Relaxed structures from a DFT study of N on O's site next to Ta on Hf's site in HfZrO4 (Pc); polar orthorhombic phase, Hf and Zr in alternate (001) planes, at a 3-fold site of O

They can include metastable forms, forms that only their symmetry keeps from distorting, and reference structures, such as a clean host or a free molecule. Many lattices were held, and may come from another functional. Learned potentials proposed many of the starting structures, and made any amorphous part.

A supercell with the defect (15 Hf, 1 N, 63 O, 1 Ta and 16 Zr atoms, charge +2), relaxed in r2SCAN:
96
Lattice="10.5309 0 -0.0159 -0.0154 5.0511 10.1562 5.2654 -10.1022 -0.008" pbc="T T T"
Hf 5.424 -8.938 -0.003
Hf 10.707 -8.926 -0.013
Hf 8.077 -6.221 -0.001
Hf 10.692 -3.875 0.015
Hf 2.811 -1.145 0.001
O 11.961 -5.268 1.245
O 4.062 -4.871 1.228
O 6.688 -0.18 1.244
O 6.684 -5.239 1.252
O 9.329 -4.861 1.28
O 1.419 -0.192 1.289
O 4.053 0.201 1.281
O 9.315 0.182 1.25
O 3.372 -2.175 1.732
O 5.957 -7.96 1.825
O 11.22 -7.922 1.794
O 8.605 -7.207 1.817
O 13.866 -7.234 1.757
O 5.963 -2.876 1.781
O 11.278 -2.886 1.848
O 8.607 -2.176 1.803
Zr 13.095 -3.904 2.412
Zr 5.108 -6.25 2.524
Zr 10.397 -6.214 2.549
Zr 7.725 -3.87 2.524
Zr 5.098 -1.193 2.5
Zr 10.372 -1.2 2.518
Zr 2.469 1.209 2.515
Zr 7.744 1.183 2.513
O 6.502 -5.276 3.809
O 11.769 -5.017 3.818
O 3.878 -4.919 3.776
O 9.073 -4.866 3.835
O 6.466 -0.187 3.814
O 9.137 0.181 3.816
O 1.294 -0.288 3.907
O 3.85 0.236 3.861
O 12.429 -7.845 4.295
O 7.071 -2.811 4.335
O 2.739 -2.662 4.281
O 9.864 -2.228 4.339
O 15.072 -7.25 4.355
O 9.828 -7.197 4.375
N 4.235 -2.293 4.38
O 1.91 2.146 4.372
Hf 8.042 -6.26 5.071
Hf 13.337 -6.194 5.063
Hf 5.458 -3.958 5.083
Hf 10.557 -3.953 5.14
Hf 8.084 -1.177 5.072
Hf 5.498 1.223 5.063
Hf 10.686 1.19 5.085
Ta 2.841 -0.903 5.169
O 6.665 -5.255 6.347
O 11.92 -5.232 6.323
O 14.549 -4.836 6.317
O 6.719 -0.179 6.322
O 4.083 0.217 6.314
O 9.351 0.158 6.347
O 9.274 -4.891 6.361
O 12.004 -0.132 6.368
O 11.256 -2.832 6.756
O 8.598 -2.207 6.85
O 5.931 -2.89 6.877
O 3.257 -2.045 6.899
O 0.666 2.174 6.909
O 5.961 2.16 6.881
O 3.311 2.885 6.894
O 8.577 2.889 6.86
Zr 10.378 -6.256 7.631
Zr 15.608 -6.231 7.612
Zr 7.707 -3.863 7.642
Zr 12.994 -3.832 7.581
Zr 5.119 -1.196 7.62
Zr 10.371 -1.196 7.638
Zr 7.754 1.184 7.62
Zr 2.464 1.257 7.709
O 6.467 -5.237 8.905
O 11.747 -5.216 8.871
O 9.116 -4.852 8.898
O 14.364 -4.854 8.871
O 6.49 -0.191 8.885
O 11.727 -0.165 8.9
O 3.857 0.188 8.882
O 9.111 0.19 8.907
O 12.393 -2.836 9.377
O 4.521 -2.206 9.411
O 9.778 -2.2 9.408
O 7.156 2.205 9.419
O 4.516 2.85 9.408
O 9.792 2.861 9.438
O 7.151 -2.855 9.45
O 1.886 2.203 9.485
Hf 13.323 -1.186 10.106
Hf 5.44 1.176 10.126
Hf 8.057 3.889 10.139

A supercell with the defect (15 Hf, 1 N, 63 O, 1 Ta and 16 Zr atoms, charge +2), relaxed in HSE06:
96
Lattice="10.5309 0 -0.0159 -0.0154 5.0511 10.1562 5.2654 -10.1022 -0.008" pbc="T T T"
Hf 5.421 -8.932 0.008
Hf 10.704 -8.921 -0.003
Hf 8.073 -6.225 0.01
Hf 10.687 -3.869 0.024
Hf 8.071 -1.167 -0.007
Hf 2.807 -1.149 0.015
O 11.97 -5.259 1.249
O 4.069 -4.882 1.238
O 6.7 -0.165 1.249
O 6.694 -5.226 1.261
O 9.339 -4.87 1.289
O 1.43 -0.18 1.3
O 4.063 0.189 1.291
O 9.327 0.169 1.258
O 13.878 -7.251 1.742
O 3.391 -2.196 1.715
O 5.97 -7.941 1.81
O 11.233 -7.904 1.78
O 8.617 -7.222 1.804
O 5.977 -2.857 1.769
O 11.293 -2.87 1.835
O 8.621 -2.193 1.79
Zr 13.094 -3.907 2.413
Zr 5.101 -6.256 2.538
Zr 7.721 -3.865 2.535
Zr 5.097 -1.195 2.51
Zr 10.368 -1.206 2.529
Zr 2.466 1.213 2.525
Zr 7.741 1.185 2.522
Zr 10.394 -6.215 2.557
O 6.481 -5.259 3.815
O 11.747 -4.996 3.815
O 3.856 -4.931 3.78
O 9.056 -4.878 3.842
O 6.453 -0.169 3.813
O 9.124 0.167 3.82
O 1.283 -0.283 3.922
O 3.832 0.23 3.867
O 2.773 -2.633 4.246
O 12.418 -7.83 4.279
O 15.063 -7.265 4.338
O 7.066 -2.799 4.321
O 9.857 -2.242 4.323
O 9.818 -7.206 4.359
N 4.233 -2.296 4.357
O 1.897 2.161 4.353
Hf 8.036 -6.264 5.081
Hf 13.338 -6.202 5.076
Hf 5.455 -3.945 5.095
Hf 8.083 -1.18 5.084
Hf 5.499 1.231 5.071
Hf 10.689 1.193 5.097
Hf 10.544 -3.954 5.151
Ta 2.847 -0.907 5.18
O 11.928 -5.22 6.326
O 14.56 -4.847 6.325
O 6.738 -0.163 6.329
O 4.105 0.196 6.315
O 6.675 -5.24 6.356
O 9.281 -4.905 6.373
O 12.029 -0.115 6.376
O 9.37 0.144 6.356
O 11.268 -2.816 6.739
O 8.611 -2.226 6.836
O 8.593 2.873 6.85
O 5.945 -2.873 6.866
O 3.27 -2.063 6.877
O 0.679 2.193 6.895
O 5.976 2.179 6.868
O 3.324 2.865 6.877
Zr 10.374 -6.261 7.642
Zr 15.607 -6.231 7.621
Zr 12.988 -3.832 7.586
Zr 5.116 -1.2 7.632
Zr 10.37 -1.203 7.648
Zr 7.751 1.189 7.633
Zr 7.705 -3.86 7.653
Zr 2.463 1.263 7.723
O 6.451 -5.223 8.91
O 11.729 -5.204 8.873
O 9.098 -4.865 8.906
O 14.346 -4.866 8.873
O 6.471 -0.176 8.888
O 11.709 -0.151 8.901
O 3.838 0.173 8.884
O 9.094 0.176 8.912
O 7.138 -2.841 9.434
O 12.378 -2.822 9.354
O 4.508 -2.219 9.394
O 9.766 -2.212 9.393
O 7.143 2.217 9.405
O 4.501 2.834 9.387
O 9.78 2.849 9.421
O 1.872 2.217 9.47
Hf 13.319 -1.194 10.113
Hf 5.437 1.181 10.138

A supercell with the defect (15 Hf, 1 N, 63 O, 1 Ta and 16 Zr atoms, charge +2), relaxed in PBEsol:
96
Lattice="10.5309 0 -0.0159 -0.0154 5.0511 10.1562 5.2654 -10.1022 -0.008" pbc="T T T"
Hf 5.424 -8.938 -0.003
Hf 10.706 -8.927 -0.013
Hf 8.077 -6.222 -0.002
Hf 10.691 -3.873 0.016
Hf 2.812 -1.145 0.002
O 4.063 -4.874 1.234
O 11.959 -5.27 1.252
O 6.683 -5.238 1.259
O 9.328 -4.862 1.289
O 1.42 -0.192 1.298
O 6.69 -0.176 1.251
O 4.054 0.197 1.29
O 9.317 0.18 1.259
O 3.381 -2.182 1.729
O 5.963 -7.954 1.821
O 11.225 -7.918 1.792
O 8.611 -7.212 1.814
O 13.872 -7.239 1.752
O 5.971 -2.871 1.774
O 11.284 -2.882 1.845
O 8.614 -2.182 1.798
Zr 13.095 -3.907 2.408
Zr 5.105 -6.249 2.524
Zr 10.395 -6.214 2.549
Zr 7.723 -3.871 2.522
Zr 5.099 -1.195 2.504
Zr 10.369 -1.2 2.518
Zr 2.467 1.207 2.516
Zr 7.741 1.182 2.512
O 6.499 -5.277 3.812
O 11.767 -5.011 3.821
O 3.874 -4.915 3.78
O 9.068 -4.866 3.839
O 6.467 -0.187 3.817
O 9.135 0.182 3.82
O 1.288 -0.288 3.913
O 3.849 0.238 3.864
O 12.428 -7.844 4.288
O 15.071 -7.247 4.348
O 7.07 -2.811 4.327
O 2.761 -2.645 4.255
O 9.861 -2.226 4.335
O 9.827 -7.194 4.37
N 4.233 -2.297 4.368
O 1.91 2.143 4.367
Hf 8.04 -6.261 5.071
Hf 13.336 -6.193 5.063
Hf 5.459 -3.955 5.081
Hf 10.55 -3.954 5.144
Hf 8.084 -1.177 5.071
Hf 5.499 1.224 5.061
Hf 10.685 1.192 5.085
Ta 2.839 -0.899 5.173
O 11.917 -5.23 6.33
O 14.547 -4.835 6.324
O 6.717 -0.177 6.329
O 4.083 0.218 6.323
O 6.664 -5.254 6.356
O 9.27 -4.894 6.37
O 12 -0.132 6.379
O 9.349 0.158 6.355
O 11.257 -2.829 6.756
O 8.602 -2.212 6.848
O 5.937 -2.885 6.872
O 3.258 -2.052 6.889
O 0.669 2.179 6.905
O 5.966 2.165 6.877
O 3.314 2.88 6.891
O 8.58 2.885 6.856
Zr 10.375 -6.256 7.63
Zr 15.602 -6.228 7.609
Zr 7.701 -3.864 7.642
Zr 12.99 -3.834 7.582
Zr 5.114 -1.195 7.617
Zr 10.367 -1.195 7.638
Zr 7.75 1.183 7.618
Zr 2.461 1.257 7.709
O 6.463 -5.238 8.909
O 11.744 -5.218 8.875
O 9.113 -4.851 8.902
O 14.36 -4.854 8.875
O 6.485 -0.192 8.887
O 11.723 -0.165 8.904
O 3.853 0.186 8.884
O 9.107 0.19 8.911
O 7.149 -2.858 9.445
O 12.392 -2.838 9.371
O 4.519 -2.207 9.4
O 9.778 -2.199 9.404
O 7.155 2.202 9.411
O 4.514 2.851 9.4
O 9.791 2.862 9.429
O 1.886 2.2 9.482
Hf 13.323 -1.187 10.104
Hf 5.441 1.176 10.123
Hf 8.057 3.887 10.139

A supercell with the defect (15 Hf, 1 N, 63 O, 1 Ta and 16 Zr atoms, charge +2), relaxed in RPBE:
96
Lattice="10.5309 0 -0.0159 -0.0154 5.0511 10.1562 5.2654 -10.1022 -0.008" pbc="T T T"
Hf 8.08 -6.22 -0.011
Hf 10.695 -3.876 0.005
O 6.669 -5.255 1.247
O 11.948 -5.282 1.244
O 4.05 -4.863 1.22
O 6.672 -0.196 1.244
O 9.301 0.193 1.247
O 9.315 -4.85 1.275
O 1.406 -0.206 1.282
O 4.038 0.212 1.277
O 5.946 -7.975 1.848
O 11.208 -7.934 1.819
O 8.595 -7.195 1.84
O 13.856 -7.225 1.776
O 5.947 -2.892 1.802
O 3.355 -2.164 1.75
O 8.595 -2.166 1.824
O 11.265 -2.9 1.867
Zr 13.09 -3.904 2.403
Zr 5.104 -6.247 2.51
Zr 10.395 -6.208 2.541
Zr 7.72 -3.877 2.51
Zr 5.09 -1.194 2.492
Zr 10.368 -1.2 2.505
Zr 2.466 1.204 2.504
Zr 7.739 1.176 2.501
O 6.514 -5.294 3.797
O 11.784 -5.033 3.813
O 3.89 -4.906 3.764
O 9.084 -4.847 3.823
O 6.473 -0.212 3.808
O 3.868 0.247 3.847
O 9.147 0.195 3.805
O 1.304 -0.298 3.885
O 12.455 -7.873 4.311
O 7.086 -2.83 4.345
O 2.723 -2.689 4.308
O 9.854 -7.171 4.393
O 15.094 -7.225 4.371
N 4.223 -2.288 4.392
O 9.887 -2.201 4.358
O 1.936 2.12 4.393
Hf 8.047 -6.258 5.062
Hf 13.337 -6.192 5.054
Hf 5.459 -3.961 5.069
Hf 10.568 -3.947 5.13
Hf 8.084 -1.176 5.06
Hf 5.502 1.221 5.054
Hf 10.683 1.19 5.072
Ta 2.836 -0.895 5.153
O 6.654 -5.266 6.343
O 11.912 -5.24 6.321
O 14.538 -4.824 6.314
O 6.698 -0.192 6.319
O 4.061 0.239 6.314
O 9.33 0.175 6.342
O 9.264 -4.874 6.354
O 11.976 -0.153 6.362
O 11.246 -2.845 6.784
O 5.922 -2.899 6.89
O 8.585 -2.191 6.871
O 3.246 -2.034 6.92
O 5.951 2.149 6.9
O 11.185 2.16 6.911
O 3.299 2.903 6.919
O 8.565 2.9 6.881
Zr 10.378 -6.25 7.62
Zr 15.606 -6.228 7.6
Zr 7.705 -3.865 7.63
Zr 12.996 -3.832 7.574
Zr 5.114 -1.191 7.606
Zr 10.364 -1.19 7.626
Zr 7.751 1.178 7.608
Zr 2.458 1.249 7.691
O 6.48 -5.252 8.892
O 11.761 -5.233 8.863
O 9.129 -4.834 8.885
O 14.378 -4.839 8.862
O 6.502 -0.209 8.874
O 11.74 -0.182 8.89
O 3.87 0.206 8.87
O 9.124 0.205 8.897
O 12.418 -2.863 9.4
O 4.545 -2.184 9.425
O 9.801 -2.179 9.423
O 7.181 2.178 9.436
O 4.543 2.879 9.428
O 7.173 -2.881 9.467
O 1.91 2.178 9.497
O 9.815 2.884 9.454
Hf 5.411 -3.891 10.144
Hf 10.694 -3.878 10.135
Hf 13.326 -1.183 10.095
Hf 5.442 1.173 10.113
Hf 2.798 3.908 10.142
Hf 8.058 3.889 10.129
